DFT results

At the ωB97X-D3(BJ) level, gaseous Rh(SiH3)(CO)2 (name: dicarbonyl(silyl)rhodium) shows a net atomic charge of rhodium in the Hirshfeld scheme of 0.10 e, a Hirshfeld charge of the silyl group of -0.09 e and a net charge on each carbonyl ligand from Hirshfeld population analysis of 0.00 e. According to ωB97X-D3(BJ), gaseous Rh(CO)(PF3)⁻ (singlet, anion of: carbonyl(trifluorophosphine)rhodium) has a net atomic charge of rhodium in the Hirshfeld scheme of -0.19 e, a Hirshfeld charge on the CO ligand of -0.36 e and a Hirshfeld charge on the PF3 ligand of -0.44 e. At the ωB97X-D3(BJ) level, gaseous RhOF⁺ (doublet, cation of: fluorooxorhodium) shows a net atomic charge of rhodium in the Hirshfeld scheme of 1.18 e, a net atomic charge of oxygen in the Hirshfeld scheme of -0.02 e, a net atomic charge of fluorine in the Hirshfeld scheme of -0.16 e, a Hirshfeld spin on Rh of 0.46, a Hirshfeld spin on O of 0.52 and a Hirshfeld spin on F of 0.03. At the ωB97X-D3(BJ) level, gaseous RhO(OH) (name: hydroxooxorhodium) shows a net atomic charge of rhodium in the Hirshfeld scheme of 0.53 e, a partial charge (Hirshfeld) of the lone O on central Rh of -0.30 e, a total Hirshfeld charge on the hydroxido ligand of -0.23 e, a Hirshfeld spin on Rh of 1.36, a spin population (Hirshfeld) of the terminal oxygen attached to the central rhodium of 0.59 and a Hirshfeld spin on the coordinated OH group of 0.04. According to ωB97X-D3(BJ), gaseous RhOI2 (name: diiodooxorhodium) has a net atomic charge of rhodium in the Hirshfeld scheme of 0.40 e, a net atomic charge of oxygen in the Hirshfeld scheme of -0.21 e, a charge on each iodine atom by Hirshfeld partitioning of -0.10 e, a Hirshfeld spin on Rh of 0.56, a Hirshfeld spin on O of 0.45 and a Hirshfeld atomic spin population of each I of -0.01. According to ωB97X-D3(BJ), gaseous RhF3 (name: rhodium trifluoride) has a net atomic charge of rhodium in the Hirshfeld scheme of 0.75 e, a charge on each fluorine atom by Hirshfeld partitioning of -0.25 e, a Hirshfeld spin on Rh of 1.50, a lowest Hirshfeld atomic spin density among the F atoms of 0.09 and a max. Hirshfeld spin on any one F atom of 0.20. According to ωB97X-D3(BJ), gaseous RhHF2⁻ (doublet, anion of: difluorohydridorhodium) has a net atomic charge of rhodium in the Hirshfeld scheme of 0.06 e, a net atomic charge of hydrogen in the Hirshfeld scheme of -0.12 e, a charge on each fluorine atom by Hirshfeld partitioning of -0.47 e, a Hirshfeld spin on Rh of 0.91, a Hirshfeld spin on H of -0.02 and a Hirshfeld atomic spin population of each F of 0.05. According to ωB97X-D3(BJ), gaseous RhI⁻ (doublet, anion of: rhodium monoiodide) has a net atomic charge of rhodium in the Hirshfeld scheme of -0.44 e, a net atomic charge of iodine in the Hirshfeld scheme of -0.56 e, a Hirshfeld spin on Rh of 0.99 and a Hirshfeld spin on I of 0.01. At the ωB97X-D3(BJ) level, gaseous Rh(CO)2 (name: dicarbonylrhodium) shows a net atomic charge of rhodium in the Hirshfeld scheme of 0.18 e, a net charge on each carbonyl ligand from Hirshfeld population analysis of -0.09 e, a Hirshfeld spin on Rh of 0.75 and a sum of the C and O Hirshfeld spin populations in each carbonyl ligand of 0.13. At the ωB97X-D3(BJ) level, gaseous Rh(acac)3⁺ (doublet, cation of: tris(acetylacetonato)rhodium) shows a net atomic charge of rhodium in the Hirshfeld scheme of 0.59 e, a least positive Hirshfeld charge on one acetylacetonato ligand of -0.04 e, a most positive Hirshfeld charge on one acetylacetonato ligand of 0.49 e, a Hirshfeld spin on Rh of 0.08, a lowest Hirshfeld spin population on one acetylacetonato ligand of 0.00 and a highest Hirshfeld spin population on one acetylacetonato ligand of 0.88. At the ωB97X-D3(BJ) level, gaseous Rh(SiH3)(CO)4⁻ (doublet, anion of: tetracarbonyl(silyl)rhodium) shows a net atomic charge of rhodium in the Hirshfeld scheme of 0.11 e, a Hirshfeld charge of the silyl group of -0.29 e, a lowest CO ligand charge (Hirshfeld) of -0.30 e, a highest Hirshfeld charge on any carbonyl ligand of -0.18 e, a Hirshfeld spin on Rh of 0.21 and a Hirshfeld spin population (Nα − Nβ) of the SiH₃ moiety of 0.10. According to ωB97X-D3(BJ), gaseous RhCl(PF3)2⁻ (doublet, anion of: chlorobis(trifluorophosphine)rhodium) has a net atomic charge of rhodium in the Hirshfeld scheme of -0.06 e, a net atomic charge of chlorine in the Hirshfeld scheme of -0.49 e, a Hirshfeld charge on each trifluorophosphine ligand of -0.23 e, a Hirshfeld spin on Rh of 0.64, a Hirshfeld spin on Cl of 0.09 and a Hirshfeld spin population on each trifluorophosphine ligand of 0.14.